Relaxed structures from a DFT study of these cases:
- a 2-atom Mg cluster on α-cristobalite SiO2(101) with 4.9 F per nm²
- a single Mg adatom on α-cristobalite SiO2(101) with 4.9 F per nm²
- a 3-atom Mg cluster on α-cristobalite SiO2(101) with 4.9 F per nm²
- a 4-atom Mg cluster on α-cristobalite SiO2(101) with 4.9 F per nm²
- a 5-atom Mg cluster on α-cristobalite SiO2(101) with 4.9 F per nm²
- a 6-atom Mg cluster on α-cristobalite SiO2(101) with 4.9 F per nm²

They can include metastable forms and reference structures, such as a clean host or a free molecule. Learned potentials proposed many of the starting structures, and made any amorphous part.

A slab (F8H8Mg6O56Si32), relaxed in rev-vdW-DF2 with the first 40 atoms held:
110
Lattice="12.8567 0 0 -2.0524 12.6918 0 0 0 26.7" pbc="T T F"
H 7.08 2.814 2
H 3.353 5.987 2
H -0.375 9.16 2
H 8.755 12.333 2
H 1.73 0.184 2.474
H 10.859 3.357 2.474
H 7.132 6.53 2.474
H 3.405 9.703 2.474
O 5.86 1.102 3.332
O 2.133 4.275 3.332
O 11.262 7.448 3.332
O 7.535 10.621 3.332
Si 6.589 2.542 3.355
Si 2.862 5.715 3.355
Si -0.866 8.888 3.355
Si 8.264 12.061 3.355
Si 2.254 0.294 3.843
O 9.267 0.518 3.774
Si 11.383 3.467 3.843
O 5.539 3.691 3.774
Si 7.656 6.64 3.843
O 1.812 6.864 3.774
Si 3.929 9.813 3.843
O 10.941 10.037 3.774
O 0 2.816 3.898
O 9.129 5.989 3.898
O 5.402 9.162 3.898
O 1.675 12.335 3.898
Si 5.232 0.017 4.345
O 2.383 1.84 4.29
Si 1.505 3.19 4.345
O 11.512 5.013 4.29
Si 10.634 6.363 4.345
O 7.785 8.186 4.29
Si 6.907 9.536 4.345
O 4.058 11.359 4.29
O 7.806 2.578 4.414
O 4.078 5.75 4.414
O 0.351 8.923 4.414
O 9.48 12.096 4.414
Si 9.105 1.715 4.865
O 10.416 2.674 4.893
Si 5.377 4.888 4.865
O 6.688 5.848 4.893
Si 1.65 8.061 4.864
O 2.961 9.021 4.892
Si 10.779 11.234 4.865
O -0.766 12.193 4.892
O 5.262 0.656 5.844
O 1.533 3.821 5.847
O 10.659 6.995 5.847
O 6.949 10.176 5.842
O 8.891 1.113 6.358
O 5.162 4.288 6.358
O 1.434 7.459 6.355
O 10.569 10.632 6.358
Si 4.681 0.373 7.332
O 0.218 2.098 7.338
Si 0.96 3.546 7.341
O 9.357 5.266 7.34
Si 10.093 6.716 7.343
O 5.632 8.434 7.298
Si 6.368 9.885 7.327
O 1.888 11.616 7.309
O 3.622 1.531 7.744
O -0.102 4.705 7.743
O 5.295 11.039 7.724
O 9.027 7.872 7.75
O 10.975 0.573 7.936
Si 9.504 1.257 7.861
O 7.25 3.749 7.929
Si 5.779 4.433 7.86
O 3.526 6.925 7.92
Si 2.053 7.607 7.855
O -0.206 10.095 7.942
Si -1.678 10.781 7.862
O 9.67 2.814 8.295
O 5.95 5.994 8.287
Si 5.04 7.33 8.326
O 2.228 9.17 8.275
Si 1.311 10.501 8.335
O -1.504 12.341 8.286
O 5.885 0.411 8.424
Si 12.487 0.98 8.354
O 2.165 3.597 8.43
Si 8.761 4.151 8.355
O 11.299 6.774 8.429
O 7.558 9.934 8.431
Si 3.47 2.727 8.838
Si -0.255 5.9 8.838
Si 8.87 9.071 8.839
Si 5.142 12.234 8.813
O 8.508 0.483 8.88
O 4.788 3.666 8.884
O 1.063 6.84 8.879
O 10.179 10.021 8.884
F 12.523 1.559 9.829
F 8.79 4.733 9.829
F 5.09 7.95 9.789
F 1.379 11.104 9.804
F 3.261 2.11 10.277
F -0.472 5.283 10.276
F 8.655 8.468 10.283
F 4.923 11.605 10.252
Mg 2.103 7.822 12.186
Mg -0.423 9.814 12.427
Mg 4.542 5.741 12.477
Mg 5.42 11.941 13.339
Mg 5.152 8.76 13.399
Mg 2.389 10.952 13.505

A slab (F8H8Mg6O56Si32), relaxed in PBEsol with the first 40 atoms held:
110
Lattice="12.8567 0 0 -2.0524 12.6918 0 0 0 26.7" pbc="T T F"
H 7.08 2.814 2
H 3.353 5.987 2
H -0.375 9.16 2
H 8.755 12.333 2
H 1.73 0.184 2.474
H 10.859 3.357 2.474
H 7.132 6.53 2.474
H 3.405 9.703 2.474
O 5.86 1.102 3.332
O 2.133 4.275 3.332
O 11.262 7.448 3.332
O 7.535 10.621 3.332
Si 6.589 2.542 3.355
Si 2.862 5.715 3.355
Si -0.866 8.888 3.355
Si 8.264 12.061 3.355
Si 2.254 0.294 3.843
O 9.267 0.518 3.774
Si 11.383 3.467 3.843
O 5.539 3.691 3.774
Si 7.656 6.64 3.843
O 1.812 6.864 3.774
Si 3.929 9.813 3.843
O 10.941 10.037 3.774
O 0 2.816 3.898
O 9.129 5.989 3.898
O 5.402 9.162 3.898
O 1.675 12.335 3.898
Si 5.232 0.017 4.345
O 2.383 1.84 4.29
Si 1.505 3.19 4.345
O 11.512 5.013 4.29
Si 10.634 6.363 4.345
O 7.785 8.186 4.29
Si 6.907 9.536 4.345
O 4.058 11.359 4.29
O 7.806 2.578 4.414
O 4.078 5.75 4.414
O 0.351 8.923 4.414
O 9.48 12.096 4.414
Si 9.106 1.718 4.857
O 10.414 2.675 4.883
Si 5.379 4.891 4.858
O 6.687 5.848 4.882
Si 1.653 8.065 4.859
O 2.96 9.022 4.882
Si 10.781 11.237 4.859
O -0.768 12.195 4.882
O 5.262 0.642 5.845
O 1.533 3.81 5.847
O 10.663 6.982 5.848
O 6.939 10.16 5.845
O 8.9 1.129 6.353
O 5.173 4.307 6.355
O 1.45 7.482 6.357
O 10.58 10.65 6.355
Si 4.7 0.364 7.339
Si 0.979 3.541 7.346
Si 10.111 6.714 7.348
O 5.641 8.437 7.333
Si 6.381 9.879 7.34
O 1.9 11.617 7.332
O 0.22 2.109 7.356
O 9.364 5.276 7.361
O 3.65 1.526 7.748
O 5.325 11.039 7.747
O -0.068 4.708 7.752
O 9.063 7.879 7.754
O 10.973 0.597 7.931
Si 9.505 1.276 7.854
O 7.253 3.776 7.926
Si 5.782 4.45 7.856
O 3.528 6.958 7.934
Si 2.058 7.632 7.858
O -0.206 10.126 7.941
Si -1.674 10.806 7.857
O 9.665 2.828 8.291
O 5.937 6.002 8.298
O 2.211 9.185 8.297
O -1.515 12.36 8.289
O 5.909 0.407 8.417
Si 12.479 0.995 8.363
O 2.19 3.587 8.42
Si 8.759 4.163 8.363
O 11.323 6.766 8.422
Si 5.038 7.34 8.359
O 7.586 9.932 8.421
Si 1.304 10.52 8.359
Si 3.495 2.725 8.832
Si -0.227 5.908 8.829
Si 8.897 9.079 8.832
Si 5.165 12.24 8.823
O 8.518 0.501 8.873
O 4.806 3.664 8.875
O 1.076 6.853 8.876
O 10.193 10.04 8.878
F 12.509 1.559 9.838
F 8.792 4.722 9.841
F 5.094 7.941 9.822
F 1.364 11.115 9.824
F 3.285 2.121 10.272
F -0.441 5.303 10.275
F 8.689 8.488 10.277
F 4.956 11.647 10.269
Mg -0.697 9.122 12.14
Mg 3.607 5.524 12.155
Mg 2.489 8.566 12.616
Mg 0.647 6.36 13.022
Mg 3.126 6.64 14.997
Mg 0.48 8.846 14.982

A slab (F8H8Mg6O56Si32), relaxed in rev-vdW-DF2 with the first 40 atoms held:
110
Lattice="12.8567 0 0 -2.0524 12.6918 0 0 0 26.7" pbc="T T F"
H 7.08 2.814 2
H 3.353 5.987 2
H -0.375 9.16 2
H 8.755 12.333 2
H 1.73 0.184 2.474
H 10.859 3.357 2.474
H 7.132 6.53 2.474
H 3.405 9.703 2.474
O 5.86 1.102 3.332
O 2.133 4.275 3.332
O 11.262 7.448 3.332
O 7.535 10.621 3.332
Si 6.589 2.542 3.355
Si 2.862 5.715 3.355
Si -0.866 8.888 3.355
Si 8.264 12.061 3.355
Si 2.254 0.294 3.843
O 9.267 0.518 3.774
Si 11.383 3.467 3.843
O 5.539 3.691 3.774
Si 7.656 6.64 3.843
O 1.812 6.864 3.774
Si 3.929 9.813 3.843
O 10.941 10.037 3.774
O 0 2.816 3.898
O 9.129 5.989 3.898
O 5.402 9.162 3.898
O 1.675 12.335 3.898
Si 5.232 0.017 4.345
O 2.383 1.84 4.29
Si 1.505 3.19 4.345
O 11.512 5.013 4.29
Si 10.634 6.363 4.345
O 7.785 8.186 4.29
Si 6.907 9.536 4.345
O 4.058 11.359 4.29
O 7.806 2.578 4.414
O 4.078 5.75 4.414
O 0.351 8.923 4.414
O 9.48 12.096 4.414
Si 9.105 1.715 4.865
O 10.416 2.674 4.893
Si 5.377 4.888 4.865
O 6.688 5.848 4.893
Si 1.65 8.06 4.865
O 2.961 9.02 4.892
Si 10.779 11.234 4.865
O -0.766 12.193 4.892
O 5.266 0.655 5.844
O 1.536 3.823 5.846
O 10.663 6.997 5.846
O 6.939 10.176 5.843
O 8.891 1.111 6.357
O 5.162 4.287 6.357
O 1.435 7.461 6.359
O 10.567 10.63 6.357
Si 4.686 0.366 7.332
O 0.22 2.093 7.33
Si 0.964 3.539 7.339
O 9.361 5.262 7.332
Si 10.094 6.713 7.339
O 5.636 8.429 7.308
Si 6.365 9.883 7.333
O 1.899 11.606 7.306
O 3.62 1.521 7.739
O -0.099 4.7 7.743
O 9.029 7.868 7.748
O 5.296 11.034 7.744
O 10.978 0.568 7.931
Si 9.507 1.253 7.859
O 7.255 3.744 7.923
Si 5.782 4.427 7.857
O 3.53 6.922 7.923
Si 2.058 7.605 7.858
O -0.201 10.092 7.927
Si -1.672 10.778 7.857
Si 12.49 0.976 8.347
O 9.679 2.812 8.289
Si 8.766 4.147 8.347
O 5.952 5.986 8.288
Si 5.044 7.324 8.336
O 2.226 9.165 8.288
Si 1.313 10.501 8.337
O -1.501 12.338 8.284
O 5.889 0.412 8.425
O 2.168 3.59 8.428
O 11.301 6.769 8.427
O 7.567 9.938 8.425
Si 3.473 2.716 8.834
Si -0.25 5.899 8.83
Si 8.874 9.07 8.833
Si 5.144 12.236 8.829
O 8.511 0.485 8.88
O 4.795 3.649 8.879
O 1.067 6.834 8.882
O 10.187 10.015 8.88
F 12.525 1.56 9.822
F 8.799 4.731 9.822
F 5.095 7.941 9.8
F 1.369 11.111 9.802
F 3.259 2.097 10.273
F -0.471 5.276 10.271
F 8.658 8.465 10.278
F 4.93 11.63 10.275
Mg -0.733 9.225 12.145
Mg 3.689 5.528 12.158
Mg 2.553 8.665 12.646
Mg 0.683 6.426 13.123
Mg 3.247 6.716 15.078
Mg 0.511 8.995 15.064
